Calculated properties

Task: estimate the PET-OMat-S (machine-learned potential) result for CaMgTa2N4 [I-4m2].
Answer: lowest zone-centre optic mode frequency (negative when imaginary) 90.23 1/cm

Task: estimate the DFT-PBE result for marcasite-type FeSe2 [Pnnm] (+2% biaxial strain in the (010) plane).
Answer: lowest zone-centre optic mode frequency (negative when imaginary) 140.9 1/cm

Task: estimate the DFT-PBEsol result for a sheet of bismuth sulfobromide (+1.5% biaxial strain in its plane).
Answer: lowest zone-centre optic mode frequency (negative when imaginary) -32.47 1/cm

Task: estimate the DFT-PBEsol result for Li2PdAl [F-43m].
Answer: lowest zone-centre optic mode frequency (negative when imaginary) 204.9 1/cm

Q: What does DFT (LDA) give for GaAlN2 [R3m] (+3% biaxial strain in the (11-20) plane)?
A: The lowest zone-centre optic mode frequency (negative when imaginary) is 179.9 1/cm.

Task: estimate the DFT (LDA) result for ScInN2 [P4/mmm] (+1% uniaxial strain along [110]).
Answer: lowest zone-centre optic mode frequency (negative when imaginary) 140.9 1/cm

Q: What does rev-vdW-DF2 give for gamma-copper(I) bromide (+1% biaxial strain in the (001) plane)?
A: The lowest zone-centre optic mode frequency (negative when imaginary) is 126.8 1/cm.

Task: estimate the non-SCC DFTB (tight binding) result for α-cristobalite SiO2 [P41212] (-1% uniaxial strain along [001]).
Answer: lowest zone-centre optic mode frequency (negative when imaginary) 42.14 1/cm

Task: estimate the DFT-PBE result for In2CO [P3m1].
Answer: lowest zone-centre optic mode frequency (negative when imaginary) 75.73 1/cm

Task: estimate the PET-OMat-S (machine-learned potential) result for Ru3Ir2NiCu2 [C222].
Answer: lowest zone-centre optic mode frequency (negative when imaginary) 74.41 1/cm

Task: estimate the GFN1-xTB (tight binding) result for wurtzite indium nitride (+1% biaxial strain in the (10-10) plane).
Answer: lowest zone-centre optic mode frequency (negative when imaginary) 68.48 1/cm

Q: What does MACE-MPA-0 (machine-learned potential) give for Heusler TaRu2Al [Fm-3m]?
A: The lowest zone-centre optic mode frequency (negative when imaginary) is 177.6 1/cm.

Q: What does DFT-PBEsol give for Ag2CuSn [Pmn21]?
A: The lowest zone-centre optic mode frequency (negative when imaginary) is 77.64 1/cm.

Q: What does PW91 give for a sheet of In2TeSe (+2% uniaxial strain in its plane, at right angles to a shortest lattice vector)?
A: The lowest zone-centre optic mode frequency (negative when imaginary) is 33.95 1/cm.

Task: estimate the DFT-PBEsol result for TlGaSb2 [P-4m2].
Answer: lowest zone-centre optic mode frequency (negative when imaginary) 28.78 1/cm

Q: What does DFT (LDA) give for GeSc2Te4 [I-4m2]?
A: The lowest zone-centre optic mode frequency (negative when imaginary) is -29.36 1/cm.

Task: estimate the PET-OMAD-S (machine-learned potential) result for Cd8SSe4Te3 [P3m1].
Answer: lowest zone-centre optic mode frequency (negative when imaginary) 15.06 1/cm

Task: estimate the PET-OMat-S (machine-learned potential) result for AlTaC2 [P63mc].
Answer: lowest zone-centre optic mode frequency (negative when imaginary) 75.34 1/cm

Q: What does GFN1-xTB (tight binding) give for AlB5N3P3 [Amm2]?
A: The lowest zone-centre optic mode frequency (negative when imaginary) is -316.7 1/cm.

Q: What does DFT-PBE give for Ba2OTe [R-3m] (+0.75% biaxial strain in the (11-20) plane)?
A: The lowest zone-centre optic mode frequency (negative when imaginary) is -51.88 1/cm, the direction-averaged optical dielectric constant is 5.997 and the isotropically averaged refractive index n(λ → ∞) is 2.449.

Q: What does DFT-PBEsol give for In2GaSb2As [Imm2]?
A: The lowest zone-centre optic mode frequency (negative when imaginary) is 37.44 1/cm.

In experiments on HfTiO4 (orthorhombic, Pbcn), the refractive index is 2.08 (film, at 550 nm, as deposited, XPS Hf:Ti 0.48:0.52).
Q: What does DFT-r2SCAN give for hafnium titanate [Pmc21]?
A: The lowest zone-centre optic mode frequency (negative when imaginary) is 27.34 1/cm, the direction-averaged optical dielectric constant is 3.438 and the isotropically averaged refractive index n(λ → ∞) is 1.854.

Task: estimate the DFT-PBEsol result for HZO [P-4m2] (+0.8% uniaxial strain along [110]).
Answer: lowest zone-centre optic mode frequency (negative when imaginary) 88.93 1/cm, direction-averaged optical dielectric constant 5.369 and isotropically averaged refractive index n(λ → ∞) 2.317

Task: estimate the DFT-PBE result for GaAlAsSb [P3m1] (-1.6% biaxial strain in the (0001) plane).
Answer: lowest zone-centre optic mode frequency (negative when imaginary) 49.05 1/cm